Computed values

Within RPBE//r2SCAN+rVV10, the reaction In(OiPr)3* + 3 H* (on O) → In vacancy holding 3 H + In(OiPr)3(g) at a top In atom (originally bonded to 5 O) on clean In2O3(111) surface of the bixbyite phase (lateral cell area of 1.78 nm²) (remark: not checked against measurements; a state may be metastable) is found to have a desorption energy of the etching product of 1.20 eV.